{"compound": "CrPt4", "space_group": "I4/m", "method": "DFT (LDA)", "remark": "not the ground state", "density of electronic states g(E) within roughly 0.2 eV on either side of the Fermi level [states/eV per atom]": 1.567, "near-E_F spin polarization [%]": 24.20, "highest spin moment of any atom [Bohr magnetons]": 2.300}
{"compound": "CuSiS2Se", "space_group": "C2/m", "system": "+3.6% biaxial strain in the (001) plane", "method": "EV93", "density of electronic states g(E) within roughly 0.2 eV on either side of the Fermi level [states/eV per atom]": 0.679}
{"compound": "CaInZnSi2", "space_group": "I-4m2", "method": "DFT-PBEsol", "density of electronic states g(E) within roughly 0.2 eV on either side of the Fermi level [states/eV per atom]": 0.326}
{"compound": "IrHgS4", "space_group": "P2/m", "method": "DFT (r2SCAN)", "density of electronic states g(E) within roughly 0.2 eV on either side of the Fermi level [states/eV per atom]": 0.450}
{"compound": "SnMnS3", "space_group": "P21/m", "system": "cell parameters taken from CoMnS3", "method": "DFT (r2SCAN)", "density of electronic states g(E) within roughly 0.2 eV on either side of the Fermi level [states/eV per atom]": 0.370, "near-E_F spin polarization [%]": 21.52, "highest spin moment of any atom [Bohr magnetons]": 1.216}
{"compound": "FeAuSb4", "space_group": "P2/m", "system": "biaxially strained by -3% in the (001) plane", "method": "DFT-PBEsol", "density of electronic states g(E) within roughly 0.2 eV on either side of the Fermi level [states/eV per atom]": 0.410, "strain energy [meV atom⁻¹]": 25.95, "avg. in-plane stress (+ = tension) [GPa]": -6.472}
{"compound": "CoIn2Ni2", "space_group": "I4mm", "method": "DFT-PBEsol", "density of electronic states g(E) within roughly 0.2 eV on either side of the Fermi level [states/eV per atom]": 0.857, "near-E_F spin polarization [%]": -41.15, "highest spin moment of any atom [Bohr magnetons]": 1.314}
{"compound": "Pt2NiCu2Al5", "space_group": "Cm", "method": "hybrid DFT (HSE06)", "density of electronic states g(E) within roughly 0.2 eV on either side of the Fermi level [states/eV per atom]": 0.222}